Formula & Case & Functional & Remark & High-frequency dielectric constant along a & ε$_∞$ along b & Clamped-ion dielectric constant in the c direction \\
\hline
oxygen-deficient Ga-doped rutile TiO$_2$ (2 Ti-site Ga and 1 O vacancy in 8 f.u.) & lowest arrangement found, (101) film clamped to the lattice of MoO2, space group P1, the ideal rutile cell's axes & LDA & the same calculation in PBEsol on the r2SCAN+rVV10 structure missed its lab check; for one orientation of the dopants & 5.56 & 5.97 & 6.84 \\